Simulation summary

Q: What does transition-state theory on rev-vdW-DF2//r²SCAN+rVV10 give for the etch step (*NH)(*O)2SiF + HF(g) → (*NH)(*O)SiF2 + *OH (HF breaking the Si-O back bond; NH in place of one of the site's O neighbours) on single-silanol-terminated (101) surface of α-cristobalite SiO₂ with a hydroxyl density of 4.9 nm⁻² (in-plane cell area of 1.63 nm²) (remark: r2SCAN+rVV10 missed its lab check on barriers)?
A: The log10(r/s⁻¹) for barrier crossing per vacant site from the gas at 1 Torr and 25 °C is -11.6, the log10(r/s⁻¹) for barrier crossing per vacant site from the gas at 1 Torr and 250 °C is -5.7, the log10(r/s⁻¹) for barrier crossing per vacant site from the gas at 1 Torr and 600 °C is -2.5, the log10 of the rate constant in s⁻¹ for passage from the adsorbed state through the TS at 25 °C is -11.6, the log10 of the rate constant in s⁻¹ for passage from the adsorbed state through the TS at 250 °C is -1.5 and the log10 of the rate constant in s⁻¹ for passage from the adsorbed state through the TS at 600 °C is 3.9.

Q: What does transition-state theory on RPBE//r²SCAN+rVV10 give for the reaction Si-H* + BCl3 → Si-BCl2* + HCl (ligand exchange on a hydrogen-ended surface) on H-terminated Si(111) (one H per surface Si atom) (simulation cell of area 1.15 nm²) (remark: not checked against measurements)?
A: The log10(r/s⁻¹) per free site from the gas at 1 Torr and 100 °C is -27.6, the log10(r/s⁻¹) per free site from the gas at 1 Torr and 200 °C is -21.3, the log10(r/s⁻¹) per free site from the gas at 1 Torr and 300 °C is -17.2 and the log10(r/s⁻¹) per free site from the gas at 1 Torr and 400 °C is -14.3.